Calculated properties

Calculations on hydrogen interstitial in low-density a-InGaZnO4 with a density of 5.53 g cm⁻³ (168-atom model no. 7) with DFT-r2SCAN (remark: a learned potential made the glass; not checked against measurements; the RPA puts such levels lower in energy) yield a charge transition level ε(+1/-1) below the CBM using the lowest-energy site of each charge state (-1 state restricted to the hydride) of -0.70 eV and an E_C − ε(+1/-1) with each charge state at its lowest-energy site of -0.43 eV.